Calculated properties

CdHg3O16PbSn3Zn4 (100) (P2, no. 3) was studied in r2SCAN, where its γ_surf equals 0.73 J/m².

CsK2LuNb2O8 (0001) (P-3, no. 147) was studied in r2SCAN, where its γ_surf equals 0.39 J/m².

Within r2SCAN, CdHg4O16PbSn3Zn3 (001) (P2, no. 3) is found to have a γ_surf of 0.76 J/m².

AlLaO6ScY (-112) (P-1, no. 2) was studied in r2SCAN, where its γ_surf equals 1.37 J/m².